Calculated properties

[ωB97X-D3(BJ)] bimolecular gas-phase abstraction step H + IrF6 → IrF5 + HF: H-F distance (new bond in the second product) = 0.93 Å, H-F Mayer bond order (new bond in the second product) = 0.97